Calculated properties

With DFT-PBEsol, we obtain for a neutral Mo-on-Ta antisite ($\mathrm{Mo_{Ta}}$) (next to 10 Co, 3 Ni and 3 Ta) in trigonal NiCo$_8$MoTa$_2$ [P3m1, no. 156] (36-atom host supercell) a density of states within about 0.4 eV of the Fermi level of 1.351 states/eV per atom, a spin polarisation near the Fermi level of -15.95 %, a net spin moment of the cell of 11.68 μB and a largest spin moment on one atom of 1.011 μB.

Calculations on orthorhombic AuV$_5$ [Cmmm, no. 65] with HSE12s yield a density of states within about 0.4 eV of the Fermi level of 0.714 states/eV per atom.

Calculations on the (010) surface of orthorhombic ZnSnN2 [Pna21] (10.1 Å film) with TASK yield an ionization potential of 5.40 eV.

With evGW@r2SCAN, we obtain for cubic Ga$_4$P$_3$Bi [P$\bar{4}$3m, no. 215] a calculated band gap of 0.74 eV.

Calculations on trigonal Sn$_6$CuAu$_2$Ni$_3$ [P$\bar{3}$m1, no. 164] with DFT-r2SCAN yield a lattice constant a of 4.084 Å and a lattice constant c of 15.72 Å.

Calculations on monoclinic Zn$_3$Mg$_2$O$_5$ [C2, no. 5] with DFT-PBEsol yield a volume of 11.8 Å³ per atom.

With DFT-r2SCAN, we obtain for substitutional Zn on the Cd site ($\mathrm{Zn_{Cd}}$) in trigonal CdYbGe [P31m, no. 157] (sublattice concentration 1/9) a substitution energy of -0.02 eV.

With MACE-MPA-0 (machine-learned potential), we obtain for the (001) surface of TlCl [Fm-3m] (15.8 Å film) a surface energy of 0.10 J/m².